Task: estimate the r2SCAN+rVV10 result for the reaction C=C + HF → C(F)-CH of one molecule with one C=C bond in a-C:H (36 at.% H, C₉₆H₅₄) (at one 1.32 Å bond picked as typical, with the attacked C bonded to 3 C, and the double bond's other C to 3 C at angles of 116° and 126° to the bond, with the molecule beside it, before it reacts) (remark: the glass is a bond-switching model).
Answer: q_Bader(attacked C) 0.04 e, Bader charge of the double bond's other C -0.14 e, atoms-in-molecules (AIM) net charge of the molecule's fluorine -0.80 e and AIM charge on the hydrogen atom being transferred 0.74 e